compound & space group & theory & result \\
\hline
AuLa$_{2}$As$_{2}$O & C2/m & r2SCAN + SOC & energy separation of the spin-split valence bands 0.00 meV; linear-in-k valence-band spin-splitting parameter 0.00 eV Å; conduction band spin-splitting energy 0.00 meV; spin-splitting coefficient α for conduction electrons 0.00 eV Å \\
SrNa$_{2}$GeS$_{4}$ & R3c & r2SCAN + SOC & energy separation of the spin-split valence bands 0.00 meV; conduction band spin-splitting energy 0.00 meV \\
Cd(H$_{2}$PO$_{3}$)$_{2}$·H$_{2}$O & P$\bar{1}$ & r2SCAN + SOC & energy separation of the spin-split valence bands 0.00 meV; linear-in-k valence-band spin-splitting parameter 0.00 eV Å; conduction band spin-splitting energy 0.00 meV; spin-splitting coefficient α for conduction electrons 0.00 eV Å \\
PtRuZr$_{2}$Sb$_{2}$ & I$\bar{4}$2d & r2SCAN + SOC & energy separation of the spin-split valence bands 0.00 meV; conduction band spin-splitting energy 0.00 meV \\
In$_{2}$SrAs$_{2}$O$_{7}$ & R32 & r2SCAN + SOC & energy separation of the spin-split valence bands 0.00 meV; conduction band spin-splitting energy 0.00 meV \\
SrBF$_{4}$Br & Pmn2$_{1}$ & r2SCAN + SOC & energy separation of the spin-split valence bands 0.00 meV; conduction band spin-splitting energy 0.00 meV \\
MgSiF6 & R-3 & r2SCAN + SOC & energy separation of the spin-split valence bands 0.00 meV; linear-in-k valence-band spin-splitting parameter 0.00 eV Å; conduction band spin-splitting energy 0.00 meV; spin-splitting coefficient α for conduction electrons 0.00 eV Å \\
CuS$_{3}$I & P1 & r2SCAN + SOC & energy separation of the spin-split valence bands 44 meV; linear-in-k valence-band spin-splitting parameter 0.19 eV Å; conduction band spin-splitting energy 15 meV \\
KBr·H$_{2}$O & Pmma & r2SCAN + SOC & energy separation of the spin-split valence bands 0.00 meV; linear-in-k valence-band spin-splitting parameter 0.00 eV Å; conduction band spin-splitting energy 0.00 meV; spin-splitting coefficient α for conduction electrons 0.00 eV Å \\
Mg$_{3}$La$_{2}$SiP$_{6}$ & Pnma & r2SCAN + SOC & energy separation of the spin-split valence bands 0.00 meV; linear-in-k valence-band spin-splitting parameter 0.00 eV Å; conduction band spin-splitting energy 0.00 meV; spin-splitting coefficient α for conduction electrons 0.00 eV Å \\
Tl3ScS3 & P21/m & r2SCAN + SOC & energy separation of the spin-split valence bands 0.00 meV; linear-in-k valence-band spin-splitting parameter 0.00 eV Å; conduction band spin-splitting energy 0.00 meV; spin-splitting coefficient α for conduction electrons 0.00 eV Å \\
BiSr$_{4}$I$_{5}$ & C2/m & r2SCAN + SOC & energy separation of the spin-split valence bands 0.00 meV; linear-in-k valence-band spin-splitting parameter 0.00 eV Å; conduction band spin-splitting energy 0.00 meV; spin-splitting coefficient α for conduction electrons 0.00 eV Å \\